| crystal | symmetry | system | theory | remark | result |
|---|---|---|---|---|---|
| ordered AlSb0.125As0.875 | F-43m | P_Al center, ordered alloy, 16e site, 3 As + 1 Sb neighbours at a mean 2.49 Å | HSE06 | - | closest phosphorus–arsenic distance, charge state +2 2.38 angstrom; P off-site displacement, q = +2 0.02 angstrom; closest phosphorus–arsenic distance, charge state +1 2.41 angstrom; P off-site displacement, q = +1 0.03 angstrom; closest phosphorus–arsenic distance, charge state 0 2.45 angstrom; P off-site displacement, q = 0 0.09 angstrom |
| a shorted capacitor of wurtzite Zn0.67Mg0.33O (0001) between N-ended HfN(111) electrodes | - | 8 cation planes thick, ordered alloy with zigzag chains of the rarer cation, rock-salt HfN strained to fit the film, abrupt single-domain model, at the interface that the polarization points toward | r2SCAN+rVV10 | not checked against measurements; an electrode reconstructed | number of contacts per unit area between film Zn and electrode N atoms 7.3 per nm²; minimum Zn(film)–N(electrode) interatomic distance d_min 2.02 angstrom; average Zn–N contact length (Zn in the film, N in the electrode) 2.02 angstrom; number of contacts per unit area between film Mg and electrode N atoms 3.7 per nm²; minimum Mg(film)–N(electrode) interatomic distance d_min 2.09 angstrom; average Mg–N contact length (Mg in the film, N in the electrode) 2.09 angstrom |
| Cd-doped layered hexagonal ZnS (33.3% of cation sites, layers held flat) | - | stress-free, Zn32Cd16S48 SQS supercell, one configuration | r2SCAN | not checked against measurements | energy relative to the wurtzite-type (B4) structure 291.9 meV per formula unit |
| amorphous phase of In-Ga-Zn-O with 2:1:1 cation stoichiometry | - | Ga atom (bonded to 5 O; 2.50 Å from the defect) at interstitial H (charge +1; as a hydroxyl; nearest metals In at 2.5 Å, In at 2.5 Å, Ga at 2.5 Å, Ga at 2.5 Å and In at 2.9 Å) | r2SCAN | not checked against measurements; a learned potential made the glass; without the cell's charged background, about 0.2 eV higher per unit of positive charge; with the core hole its sign may differ | Ga 1s XPS binding energy shift (initial-state approximation) referenced to the mean of all Ga sites in the defect-free film 0.42 eV; initial-state Ga 1s core-level binding energy shift relative to the same atom in the defect-free structure 0.11 eV |
| pristine GaN(10-10) | - | surface Ga atom (bonded to 3 N, and to Cl of the adsorbate; level with the adsorbate-free surface's top heavy atom) beside reacted AlCl3 (split into AlCl2 (on Ga and N) and Cl (on Ga)), adsorbate coverage of 1.01 per nm² | PBEsol ΔSCF on r2SCAN+rVV10 geometries | its lab check passed, but had no case like this; its calibration, in a metal, may not carry over; other products may be lower | binding energy E_b of the gallium 2p3/2 level with respect to the vacuum level of the surface without adsorbates (calibrated to one measured line) 1122.01 eV |
| Ta2AlC | P63/mmc | Cd migration by the vacancy mechanism, on Al's site, paired with a vacancy of Al | RPBE on r2SCAN geometries | the same calculation in r2SCAN missed its lab check | diffusion activation energy at constant vacancy concentration 0.68 eV |
| gaseous MoCp2(OH) | - | name: bis(cyclopentadienyl)(hydroxo)molybdenum | binary-encounter-Bethe (BEB) theory on G0W0 levels//ωB97X-D3(BJ) | not checked against measurements | total electron-impact ionization cross section at 8 eV 1.01 Å²; total electron-impact ionization cross section at 10 eV 2.33 Å²; total electron-impact ionization cross section at 12 eV 4.50 Å²; total electron-impact ionization cross section at 15 eV 8.37 Å²; total electron-impact ionization cross section at 20 eV 15.3 Å²; total electron-impact ionization cross section at 30 eV 25.0 Å² |
| adsorbate-free Co (0001) facet | - | Cl atom (bonded to 3 Co of the surface) of the adsorbed product of the step TaCl5 → TaCl4* + Cl*, adsorbate coverage of 1.19 per nm² | RPBE ΔSCF on r2SCAN+rVV10 geometries | its lab check passed, but had no case like this; the product may have lower forms | BE(Cl 2p3/2) relative to the Fermi edge with single-line experimental calibration 198.62 eV |
| β-Ga2O3 | C2/m | S on O's site next to a vacancy of O, on the O site with 3 Ga neighbours at a mean 1.91 Å and the O site with 3 Ga neighbours at a mean 1.91 Å, net spin 0 μB at charge +2 and 1 μB at charge +1, in a metastable form at charge +2 | HSE06 | one charge is never the lowest (negative U) | mass-weighted lattice relaxation ΔQ between the +2 and +1 charge states 7.17 amu^½ Å; ΔR_max between charge states +2 and +1 0.79 angstrom |
| bare Ag(111) | - | ordered monolayer of the carboxylic acid C12H22O2 (R-COOH → RCOO* + ½ H2, R = undec-10-enyl), 3.97 molecules per nm², 2 per cell | rev-vdW-DF2 | not checked against measurements | per-molecule reaction energy ΔE_r (from the uncoated surface and gaseous reactant, ΔE_r < 0 favorable) -1.06 eV; SAM formation energy per area vs the unfunctionalized surface and gas-phase precursor (favorable when negative) -4.2 eV/nm²; work function of the unfunctionalized surface 4.80 eV |
| the gas-phase abstraction Ru(cymene)(chd) + CH3 → Ru(cyclo[CH2CHCHCHCHCH])(cymene) + CH4 | - | chd: 1,3-cyclohexadiene, cymene: p-cymene | transition-state theory with Eckart tunneling on ωB97M-V//ωB97X-D3(BJ) | not checked against measurements | log10 k_HPL at 100 °C (k in cm³/molecule/s) -17.8; log10 k_HPL at 200 °C (k in cm³/molecule/s) -17.0; log10 k_HPL at 300 °C (k in cm³/molecule/s) -16.3; log10 k_HPL at 400 °C (k in cm³/molecule/s) -15.9 |
| gas-phase ligand-exchange reaction NbH3Cl2 + SiH4 → NbH4Cl + SiH3Cl | - | - | ωB97X-D3(BJ) | - | length of the new niobium–hydrogen bond in the first reaction product 1.78 angstrom; MBO(Nb–H) for the new bond in the first product 0.96; Hirshfeld atomic charge of niobium in product 1 0.66 e; d(Si–Cl) of the new bond in the second product 2.05 angstrom; second-product Mayer bond order for the newly created Si–Cl bond 1.13; Hirshfeld charge of the silicon atom in the second product 0.34 e |
| amorphous phase of In-Ga-Zn-O with 3:1:1 cation stoichiometry | - | metal with a share of the trapped electrons at an O vacancy holding one H (charge -1; with two electrons trapped on metals) | LAK ΔSCF on r2SCAN geometries | not checked against measurements; a learned potential made the glass; most sites may ionize in a larger cell; some sites aren't minima in HSE06; some sites include a lasting rearrangement of the glass; most sites are probably less stable than at charge +1 | site-to-site variation (1σ) in the Ga 2p core-level shift across the 14 sites where the atom in question is Ga 0.33 eV |
| amorphous phase of In-Ga-Zn-O with 1:4:1 cation stoichiometry | - | O atom (of those within 4 Å) whose 1s level changes most at an O vacancy (charge +2) | HSE06 ΔSCF on r2SCAN geometries | not checked against measurements; a learned potential made the glass; most sites include a lasting rearrangement of the glass | 1σ of the O 1s CLS (N = 34 sites) 0.52 eV |
| bare anatase-phase TiO2 (101) substrate | - | surface Ti atom (bonded to 5 O, and to N of the adsorbate; 0.8 Å below the adsorbate-free surface's top heavy atom) beside intact adsorbed aniline, adsorbate coverage of 0.86 per nm² | r2SCAN ΔSCF on r2SCAN+rVV10 geometries | less sure, as electrons probably drifted into a level that the hole pulls down; less sure for a transition metal in a compound | Ti 2p3/2 chemical shift referenced to the substrate's own Ti 2p3/2 line -0.17 eV; final-state relaxation term in BE(Ti 2p3/2) − BE(substrate Ti 2p3/2) 0.08 eV |
| amorphous phase of InGaZnO4 | - | reaction Zn-O + H2S → Zn-SH + H-O of one molecule with one Zn-O bond, at one 1.97 Å bond picked for a low transition state and for a low product, with the attacked Zn bonded to 4 O, and the leaving O to 2 Zn and 2 In at angles of 84°, 113° and 166° to the bond | transition-state theory on r2SCAN+rVV10 | not checked against measurements; a learned potential made the glass; other bonds change too; may be several orders of magnitude too high; the search is unsure in glasses with a metal; the attacked bond doesn't fully break; no tunnelling or back reaction | log10 of the number of reactions per bond per second at 25 °C when equilibrated with the gas at 1 bar -15.9 |